Calculated properties

| formula | symmetry | system | theory | remark | substitution energy [eV] |
|---|---|---|---|---|---|
| Co$_{8}$W | I4/mmm, #139 | Ir$_{Co}$ (next to 10 Co and 2 W), sublattice concentration 1/24 | r2SCAN | - | -0.34 |
| tetradymite-type Sb$_{2}$SeTe$_{2}$ | - | Li$_{Sb}$, sublattice concentration 1/14 | SCAN+rVV10 | doubtful: it includes the strain energy of another functional's geometry | -0.90 |
| AlCaCu$_{2}$S$_{4}$ | I-42m, #121 | Cd$_{Al}$, sublattice concentration 1/4 | PBEsol | - | 2.30 |
| 1T-VS2 | P-3m1 | Sn substituting for S, 1 in 18 | rVV10 | - | 0.79 |